Calculated properties

WC-type MoN [P-6m2] by LDA → mean density of states in a window of roughly ±0.2 eV centred on E$_F$ 0.525 states/eV per atom, average band velocity magnitude at E$_F$ 6.427 10⁵ m/s, energy relative to the NiAs-type phase 90.19 meV per atom
ordered GaSe$_{0.5}$S$_{0.5}$ [P-6m2, no. 187] by PBE+D3(BJ) → unit cell dimension a 3.695 Å, length of lattice vector c 15.64 Å, mass density 4.497 g/cc, average nearest-neighbor distance ⟨d$_{NN}$⟩ 2.417 Å, distance from selenium to the closest atom in its first coordination shell 2.459 Å, longest Se–neighbour distance in the first coordination sphere 2.459 Å
ThRu$_3$Si$_2$ [P6/mmm, no. 191], under biaxial strain of +2% in the (11-20) plane by AM05 → mean density of states in a window of roughly ±0.2 eV centred on E$_F$ 0.707 states/eV per atom
PbMgSSe [Pmm2] by PET-OMat-S (machine-learned potential) → wavenumber of the lowest-lying optical phonon at the Brillouin zone centre (negative if imaginary) 65.60 cm^-1